Task: estimate the ωB97X-D3(BJ) result for gaseous CoCp(CO)(py)⁻ (doublet, anion of: carbonyl(cyclopentadienyl)(pyridine)cobalt).
Answer: smallest cobalt–carbon internuclear separation (central atom to ligand) 1.803 angstrom, max. central atom-ligand distance d(Co-C) 2.391 angstrom, cobalt–nitrogen distance 1.987 angstrom, C–Co–Ct angle (Ct = cyclopentadienyl centroid) 125 degrees, ∠C–Co–N 105 degrees and ∠Cp–Co–N 130 degrees

Q: What does ωB97X-D3(BJ) give for gaseous CoCp(PF3)⁻ (doublet, anion of: (cyclopentadienyl)(trifluorophosphine)cobalt)?
A: The smallest cobalt–carbon internuclear separation (central atom to ligand) is 2.180 angstrom, the max. central atom-ligand distance d(Co-C) is 2.308 angstrom, the cobalt–phosphorus distance is 1.935 angstrom and the ∠Cp–Co–P is 173 degrees.

Task: estimate the ωB97X-D3(BJ) result for gaseous Co(vtms)(CO)2(NO)⁺ (doublet, cation of: dicarbonyl(nitrosyl)(vinyltrimethylsilane)cobalt).
Answer: smallest cobalt–carbon internuclear separation (central atom to ligand) 1.949 angstrom, max. central atom-ligand distance d(Co-C) 2.327 angstrom, cobalt–nitrogen distance 1.804 angstrom, C-Co-C bond angle 98 degrees, smallest ∠(C–Co–N) 99 degrees and ∠(C–Co–N)_max 111 degrees